Calculated properties

When hexagonal CrNb4S8 [P63/mmc, hexagonal] is calculated with r²SCAN, the combined compliance S11 + S12 (0 K) is 3.99 1/TPa, the s13(0 K) is -0.91 1/TPa and the s33(0 K) is 8.66 1/TPa. We ran r2SCAN+rVV10 on tetragonal BaSr2CaSb2O [I4mm, tetragonal] (evaluated at temperature T = 300 K) and found that its a-axis phonon thermal conductivity κ_ph is 2.8 W/m·K, its κ_ph ∥ b is 2.8 W/m·K and its c-axis lattice thermal conductivity is 1.1 W/m·K. When hexagonal LaZn5 [P6/mmm, hexagonal] is calculated with r²SCAN, the vibrational Helmholtz energy A_vib at 50 K is 23 meV atom⁻¹, the vibrational Helmholtz energy A_vib at 100 K is 17 meV atom⁻¹, the vibrational Helmholtz energy A_vib at 200 K is -7 meV atom⁻¹, the vibrational Helmholtz energy A_vib at 298 K is -42 meV atom⁻¹, the vibrational Helmholtz energy A_vib at 600 K is -195 meV atom⁻¹ and the vibrational Helmholtz energy A_vib at 1000 K is -458 meV atom⁻¹. When monoclinic SrSnV2O8 [C2/c, monoclinic] is calculated with r²SCAN, the root-mean-square displacement of vanadium atoms along a at 298 K is 0.088 angstrom, the root-mean-square displacement of vanadium atoms along b at 298 K is 0.069 angstrom, the √⟨u_c²⟩ of V at 298 K is 0.085 angstrom, the root-mean-square displacement of oxygen atoms along a at 298 K is 0.109 angstrom, the root-mean-square displacement of oxygen atoms along b at 298 K is 0.103 angstrom and the √⟨u_c²⟩ of O at 298 K is 0.113 angstrom. We ran r²SCAN on X1-Gd2SiO5 and found that its mass-specific isochoric heat capacity at 298 K is 0.347 J g⁻¹ K⁻¹. We ran r2SCAN + spin-orbit coupling on negative charge carriers (e⁻) in monoclinic BaGa2O4 [Cc, monoclinic] and found that its Seebeck coefficient at 600 K and a carrier concentration of 1e+18 cm⁻³ is -464 uV/K, its Seebeck coefficient at 600 K and a carrier concentration of 1e+19 cm⁻³ is -269 uV/K and its Seebeck coefficient at 600 K and a carrier concentration of 1e+20 cm⁻³ is -104 uV/K. When tetragonal Sr2Ca2SbAsO [I4mm, tetragonal] is calculated with r2SCAN and r2SCAN+rVV10 (remark: signs depend on the cell's orientation), the linear electro-optic coefficient r13 is 2.21 pm/V, the linear electro-optic coefficient r33 is -0.19 pm/V and the linear electro-optic coefficient r51 is 0.06 pm/V. We ran r²SCAN on orthorhombic Hf2TiN [Immm, orthorhombic] and found that its vibrational Helmholtz energy A_vib at 50 K is 47 meV atom⁻¹, its vibrational Helmholtz energy A_vib at 100 K is 44 meV atom⁻¹, its vibrational Helmholtz energy A_vib at 200 K is 29 meV atom⁻¹, its vibrational Helmholtz energy A_vib at 298 K is 4 meV atom⁻¹, its vibrational Helmholtz energy A_vib at 600 K is -111 meV atom⁻¹ and its vibrational Helmholtz energy A_vib at 1000 K is -320 meV atom⁻¹.